Simulation summary

Calculations on MoN2W (space group Pmm2) ((010)-plane biaxial strain: +3%) with r²SCAN (remark: doubtful: it includes the strain energy of another functional's geometry) yield a strain energy per atom of 47.91 meV/atom.